{"compound": "half-Heusler CoTiSb", "space_group": "#216", "method": "HSE06", "electronic permittivity": 17.0, "refractive index": 4.13, "birefringence": 0.000, "reflectance below the gap": 0.372, "electronic polarisability [Å³ per formula unit]": 10.1}
{"compound": "ZnCs₃Cl₅", "space_group": "#140", "method": "HSE06", "electronic permittivity": 2.59, "refractive index": 1.61, "birefringence": 0.002, "reflectance below the gap": 0.054, "electronic polarisability [Å³ per formula unit]": 24.6}
{"compound": "TaSbO₅", "space_group": "#15", "method": "HSE06", "electronic permittivity": 4.25, "refractive index": 2.06, "birefringence": 0.169, "reflectance below the gap": 0.120, "electronic polarisability [Å³ per formula unit]": 10.6}
{"compound": "Co2TiO4", "space_group": "Imma", "method": "r2SCAN+U and HSE06", "electronic permittivity": 4.89, "ionic permittivity": 59.8, "refractive index": 2.21, "birefringence": 0.145, "reflectance below the gap": 0.142, "electronic polarisability [Å³ per formula unit]": 10.2}
{"compound": "Rb3Mo2Cl9", "space_group": "P63/mmc", "method": "HSE06", "electronic permittivity": 3.03, "refractive index": 1.74, "birefringence": 0.092, "reflectance below the gap": 0.073, "electronic polarisability [Å³ per formula unit]": 36.8}
{"compound": "Au₂SrF₈", "space_group": "#97", "method": "HSE06", "electronic permittivity": 2.32, "refractive index": 1.52, "birefringence": 0.048, "reflectance below the gap": 0.043, "electronic polarisability [Å³ per formula unit]": 13.3}
{"compound": "RbZnH₂Se₂O₆Br", "space_group": "#13", "method": "HSE06", "electronic permittivity": 2.81, "refractive index": 1.68, "birefringence": 0.072, "reflectance below the gap": 0.064, "electronic polarisability [Å³ per formula unit]": 19.1}
{"compound": "ScPSe₂S₂", "space_group": "#2", "method": "HSE06", "electronic permittivity": 5.73, "refractive index": 2.39, "birefringence": 0.476, "reflectance below the gap": 0.169, "electronic polarisability [Å³ per formula unit]": 21.0}
{"compound": "SrNaBO₃", "space_group": "#14", "method": "HSE06", "electronic permittivity": 2.72, "refractive index": 1.65, "birefringence": 0.052, "reflectance below the gap": 0.060, "electronic polarisability [Å³ per formula unit]": 6.35}
{"compound": "MgSiF₆", "space_group": "#148", "method": "r²SCAN", "electronic permittivity": 1.89, "ionic permittivity": 2.47, "refractive index": 1.37, "birefringence": 0.001, "reflectance below the gap": 0.025, "electronic polarisability [Å³ per formula unit]": 4.90}
{"compound": "FeAg₃F₈", "space_group": "#1", "method": "PBEsol+U", "electronic permittivity": 3.42, "ionic permittivity": 2.79, "refractive index": 1.85, "birefringence": 0.370, "reflectance below the gap": 0.089, "electronic polarisability [Å³ per formula unit]": 21.9}
{"compound": "Fe₂Ag₂Sr₃O₅Se₂", "space_group": "#139", "method": "r2SCAN and PBEsol+U", "electronic permittivity": 7.47, "ionic permittivity": 20.8, "refractive index": 2.73, "birefringence": 0.023, "reflectance below the gap": 0.216, "electronic polarisability [Å³ per formula unit]": 36.8}
{"compound": "CsNa₂Be₆B₅O₁₅", "space_group": "#5", "method": "r²SCAN", "electronic permittivity": 2.41, "ionic permittivity": 3.54, "refractive index": 1.55, "birefringence": 0.045, "reflectance below the gap": 0.047, "electronic polarisability [Å³ per formula unit]": 24.8}
{"compound": "YCs₃F₆", "space_group": "#139", "method": "r²SCAN", "remark": "has imaginary modes", "electronic permittivity": 2.08, "refractive index": 1.44, "birefringence": 0.032, "reflectance below the gap": 0.033, "electronic polarisability [Å³ per formula unit]": 15.9, "highest polar longitudinal frequency [cm-1]": 452}
{"compound": "N₂H₇GaF₄", "space_group": "#12", "method": "r2SCAN and r2SCAN+rVV10", "remark": "has imaginary modes", "electronic permittivity": 2.23, "refractive index": 1.49, "birefringence": 0.013, "reflectance below the gap": 0.039, "electronic polarisability [Å³ per formula unit]": 7.60, "highest polar longitudinal frequency [cm-1]": 3574}
{"compound": "Ba2Hf7O16", "space_group": "R-3", "method": "r²SCAN", "electronic permittivity": 4.36, "ionic permittivity": 15.2, "refractive index": 2.09, "birefringence": 0.043, "reflectance below the gap": 0.124, "electronic polarisability [Å³ per formula unit]": 40.8}
{"compound": "SnMnLaSrO₆", "space_group": "#1", "method": "HSE06", "electronic permittivity": 4.45, "refractive index": 2.11, "birefringence": 0.082, "reflectance below the gap": 0.127, "electronic polarisability [Å³ per formula unit]": 16.4}
{"compound": "LiLa4CuO8", "space_group": "Cmmm", "method": "r²SCAN", "electronic permittivity": 5.17, "ionic permittivity": 35.4, "refractive index": 2.27, "birefringence": 0.068, "reflectance below the gap": 0.151, "electronic polarisability [Å³ per formula unit]": 25.4}
{"compound": "Fe₄YBaO₇", "space_group": "#5", "method": "HSE06", "electronic permittivity": 5.12, "refractive index": 2.26, "birefringence": 0.527, "reflectance below the gap": 0.150, "electronic polarisability [Å³ per formula unit]": 24.7}
{"compound": "Fe₂Li₃Na₃F₁₂ fluoride garnet", "method": "HSE06", "electronic permittivity": 2.03, "refractive index": 1.42, "birefringence": 0.000, "reflectance below the gap": 0.031, "electronic polarisability [Å³ per formula unit]": 14.2}
{"compound": "AlScCa₂Se₅", "space_group": "#36", "method": "HSE06", "electronic permittivity": 6.03, "refractive index": 2.46, "birefringence": 0.052, "reflectance below the gap": 0.177, "electronic polarisability [Å³ per formula unit]": 32.6}
{"compound": "SrVO3", "space_group": "P21/m", "method": "HSE06", "electronic permittivity": 3.54, "refractive index": 1.88, "birefringence": 0.242, "reflectance below the gap": 0.094, "electronic polarisability [Å³ per formula unit]": 8.29}
{"compound": "Al₃Na₄Ge₃O₁₂Cl sodalite", "method": "HSE06", "electronic permittivity": 2.27, "refractive index": 1.51, "birefringence": 0.000, "reflectance below the gap": 0.041, "electronic polarisability [Å³ per formula unit]": 26.2}
{"compound": "NaBrO₃", "space_group": "#198", "lab value": "refractive index 1.617 (single crystal, at 589 nm, 298 K)", "method": "HSE06", "electronic permittivity": 2.57, "refractive index": 1.60, "birefringence": 0.000, "reflectance below the gap": 0.054, "electronic polarisability [Å³ per formula unit]": 6.10}